crystal	functional	remark	Ru-F bond length in the transition state (breaking bond) [Å]	r(Al···F) of the newly forming bond in the transition structure [Å]	absolute value of the transition-state imaginary frequency, frozen slab [cm^-1]	net adsorbate charge at the transition state from Bader analysis [e]	ΔZPE‡ (forward) [eV]
reaction Al(C2H5)3* + RuF5* → Al(C2H5)3F* + RuF4* on the Al/Ru-terminated RuAl(110) surface	rev-vdW-DF2	further bonds break past the saddle	2.19	2.81	111	-1.93	0.01